r2SCAN molecular dynamics gives the recoil ejection of F from the surface of fluorinated monoclinic HfO2(001), with 7.6 bridging F per nm², then modified (added HF: 0.9 per nm²) (kick along the outward normal to the F atom, which has 1 F-Hf bond to the surface and is outermost, 1.06 nm² cell at 0 K) (remark: not checked against measurements; the fragment may still share charge with the slab where its flight was stopped) an outward kinetic energy left to the F once it has escaped (estimated after a recoil of 8.155 eV) of 0.13 eV.